Calculated properties

Within rev-vdW-DF2, AlH₃* + NiCl₂* → AlH₃Cl* + NiCl* on NiAl(100) (Al termination) (remark: this method puts whole depositions too far uphill) is found to have a reaction energy relative to isolated adsorbed species, without coadsorbate interactions of 0.01 eV.
Within LC-ωPBE-D3(BJ)/SMD//B3LYP-D4, HCl attack on a Zn(OH)(H₂O)₂-SeH cluster representing ZnSe with Zn–Se bond rupture in aqueous medium (3 further explicit waters, etchant at 1 mol/L, its parts already together, a path on which the metal first binds the new group) (remark: this method missed its lab check; includes the metal's uptake of water; the metal may hold too few waters) is found to have a Gibbs free energy of association of the separated reactants into the reactant complex at 25 °C of -61.0 kJ mol⁻¹, a Gibbs free energy of the first transition state (Zn-Cl bond formation) relative to the separated reactants at 25 °C of -38.2 kJ mol⁻¹, a Gibbs free energy of the intermediate (bond intact, new non-water ligand on the metal) relative to the separated reactants at 25 °C of -76.6 kJ mol⁻¹, a Gibbs free energy change ΔG on going from the separated reactants to the second TS (Zn–Se scission) at 25 °C of -19.5 kJ mol⁻¹ and a G_rel of the product complex (25 °C, reference: infinitely separated reactants) of -29.0 kJ mol⁻¹.
Within r2SCAN+rVV10, the etch step (*Si)2SiBr2 + F2(g) → (*Si)SiBr2F + *SiF (F2 breaking the Si-Si back bond; once the site has reacted with 1 Br2) on Si(100)-(2×1):Br with one Br per dimer atom (1.18 nm² cell) (remark: includes the strain of a crowded layer; one ligand starts as a bridge to another atom; other bonds change too) is found to have a r(Si–F) of the shorter new bond in the product of 1.61 Å and a Si-F bond length formed in the reaction, product geometry, longer of two of 1.64 Å.
Within HSE06, a substitutional Ni impurity at the Al site in sapphire (Al₂O₃) (net spin 1 μB at charge 0 and 2 μB at charge -1) (remark: the carrier changes its orbital on the way; such barriers missed their lab check, and real ones can be far lower) is found to have a ΔE_b for h⁺ capture (Marcus), initial charge state -1 of 0.15 eV.
Within r2SCAN on HSE06 geometries, a substitutional Ru impurity at the Ga site in zincblende GaP (space group F4̄3m, #216) (charge -1, spin 1, about C3v symmetry, nucleus: P with 4 Ga at 2.36 to 2.38 Å, 5.98 Å from the atom with the most spin, mean of 3 alike) (remark: the ground state is unsure; the isotropic part lacks core polarization) is found to have an isotropic ³¹P hyperfine coupling constant of 15.8 MHz and a dipolar ³¹P hyperfine coupling T (A∥ = A_iso + 2T) of 1.17 MHz.
The reaction Si-C + HCl → Si-Cl + H-C of one molecule with one Si-C bond in amorphous SiOCN with 11 at.% H (Si₄₀O₄₀N₁₈C₁₀H₁₄ model) (at one 2.03 Å bond picked for a low transition state, with the attacked Si bonded to 1 O, 1 N and 2 C, and the leaving C to 4 Si at angles of 99°, 115° and 116° to the bond) was studied in r2SCAN+rVV10 (remark: this method missed its lab check on reaction energies; the glass is a bond-switching model), where its energy change on reaction, starting from the free gas and the gas-free glass (negative when favoured) equals -0.02 eV.
the decomposition of surface-bound CCO to surface-bound C2 and O on Rh(111) with 3.0 coadsorbed CHC per nm² (1.01 nm² cell) was studied in rev-vdW-DF2, where its TS C···O distance (bond cleavage) equals 1.88 Å, its absolute value of the transition-state imaginary frequency, frozen slab equals 467 cm^-1, its q_Bader(ads) at the TS equals -1.11 e and its zero-point energy correction to the forward activation energy equals -0.08 eV.
An O atom (of a hydroxyl; neighbours Ga at 1.93 Å (which has 5 O), Ga at 1.94 Å (4 O); H at 0.970 Å; 0.97 Å from the defect) at interstitial H (charge +1; as a hydroxyl; nearest metals Ga at 2.5 Å, Ga at 2.5 Å, Zn at 2.9 Å, In at 3.0 Å and In at 3.9 Å) in amorphous phase of In-Ga-Zn-O with 1:2:1 cation stoichiometry was studied in r2SCAN ΔSCF (remark: a learned potential made the glass; without the cell's charged background, about 0.2 eV higher per unit of positive charge), where its XPS chemical shift ΔE_b of the O 1s level relative to its mean in the defect-free film equals 2.12 eV.
The complex formed by a substitutional As impurity at the Si site and a substitutional Ga impurity at the Si site in 4H-SiC (4H polytype, charge 0, on the Si site with 4 C at 1.88 to 1.89 Å and the Si site with 4 C at 1.89 to 1.90 Å, atom: C with 2 Si at 1.86 Å, 1 As at 1.89 Å and 1 Ga at 2.01 Å, 1.9 Å from the defect) was studied in r2SCAN ΔSCF (remark: such values missed their lab check), where its C 1s core-level shift relative to the same site in the perfect crystal equals 0.20 eV, its ΔE_B(C 1s) relative to the perfect-crystal C site average equals 0.22 eV, its initial-state contribution to the C 1s core-level shift relative to the same site in the perfect crystal equals 0.36 eV and its final-state relaxation contribution to the C 1s BE shift from the perfect-lattice value at the same site equals -0.16 eV.
The complex formed by a substitutional S impurity at the O site and a H interstitial in monoclinic HfO₂ (on the O site with 3 Hf neighbours at a mean 2.08 Å, net spin 0 μB at charge +3 and 1 μB at charge +2) was studied in r²SCAN (remark: it has rearranged away from the named sites; one charge is never the lowest (negative U); this method missed its lab check), where its triple donor level (+2/+3) above E_v equals 1.39 eV and its triple donor level (+2/+3) below E_c equals 3.20 eV.
Within r2SCAN+rVV10//rev-vdW-DF2, the reaction Al(CH3)* → Al* + CH3* on Al/Rh-terminated RhAl(110) precovered with 15.8 Al per nm² (1.01 nm² cell) (remark: the same calculation in rev-vdW-DF2 missed its lab check on clean surfaces' barriers; the surface itself rearranges) is found to have an E_a from the adsorbed reactant of 0.81 eV and a reverse barrier height, E_b,rev, from products at infinite separation on the surface of 0.36 eV.
Within r²SCAN, interstitial H (charge -1) in amorphous oxide of In and Ga in the atomic ratio 1:1 (remark: not checked against measurements; a learned potential made the glass; with the core hole its sign may differ; some sites include a lasting rearrangement of the glass; most sites probably have a lower form) is found to have a 1σ spread of the initial-state O 1s core-level shift over 32 defect sites, each averaged over all O within 4 Å of the defect, referenced to the same atoms without the defect of 0.11 eV.
polar orthorhombic (Pca21) HfO2 with Ba on 6.25% of the cation sites and Ta on 12.5% of the cation sites (stress-free, one quasi-random Hf26Ta4Ba2O64 cell, single domain, axis 1 the long one and 3 along the polarization as counted from fluorite) was studied in PBEsol (remark: not checked against measurements), where its elastic stiffness C44 equals 85 GPa, its elastic stiffness C55 equals 78 GPa and its elastic stiffness C66 equals 107 GPa.
Within RPBE//r2SCAN+rVV10, the reaction As(CH3)3(g) → As(CH3)2* + CH3* (dissociative adsorption; As(CH3)2 goes to the Sb atom and CH3 to the Ga atom) at two bonded surface atoms (bare Ga and bare Sb) on clean GaSb(110) (1.58 nm² cell) (remark: r2SCAN+rVV10 missed its lab check on barriers; a lower path may exist; one fragment hasn't reached its own site) is found to have an activation barrier from the adsorbed state of 2.17 eV and an E_TS − E(separated reactants) of 2.05 eV.
the precursor complex in the gas-phase ligand metathesis of Ta(CH₃)₃Cl₂ with GeH₄ giving TaH(CH₃)₂Cl₂ and GeH₃CH₃ (singlet) was studied in ωB97X-D3(BJ), where its Ge–C distance (bond formed in the reaction) equals 3.97 Å and its Mayer bond order of the Ge–C bond formed in the reaction equals 0.00.
P42/nmc-phase ZrO₂ whose cation sites are 12.5% Sc and whose O sites are 3.12% vacant, the vacancies compensating the dopant (clamped to the polar phase's (111) plane at +2% biaxial strain, in its own lowest orientation, one quasi-random Zr28Sc4O62 cell) was studied in PBEsol (remark: not checked against measurements; the tetragonal cell is distorted, and is tetragonal only on average), where its pseudocubic short-axis length equals 5.093 Å, its intermediate pseudocubic lattice parameter equals 5.116 Å and its longest pseudocubic lattice constant equals 5.185 Å.